First-principles data

With DFT-PBEsol, we obtain for trigonal ReVP2 in No. 164 an electronic DOS in a window of about ±0.4 eV centered on the Fermi energy of 0.504 states/eV per atom and a Γ-point frequency of the computational cell's topmost phonon branch of 458.3 cm⁻¹. Calculations on monoclinic GaAl2La3Ca3Si3 in No. 5 with hybrid DFT (HSE06) yield an electronic DOS in a window of about ±0.4 eV centered on the Fermi energy of 0.399 states/eV per atom and an alloy formation enthalpy from the Amm2 parent compounds CaLaGaSi and CaLaAlSi of 0.725 meV atom⁻¹.